Calculations on ThCuSi (space group No. 187) with r²SCAN yield a sizes of spin moments (with spin-orbit coupling, Th) of 0.14 μB and a net spin moment (with spin-orbit coupling) of 0.48 μB per formula unit.